At the r2SCAN linear response, mean field level, Cs8Mn2S9 (P1, triclinic) (transition: Curie) shows a mean-field Curie temperature from linear-response theory of 588 K.
At the a fit to the RPA's screening (on r2SCAN's bands) level, Li2S4SiZn (I-4, tetragonal) shows a range-separation parameter μ of 1.24 Å⁻¹.
According to DFT-r2SCAN, CsRe2P2 (I4/mmm) has an E_form of -0.34 eV per atom.
At the r2SCAN+U level, CrCuF8 (P-1, triclinic) (remark: the magnetic order is undecided) shows a magnetic moment per atom of 0.00 Bohr magnetons per atom.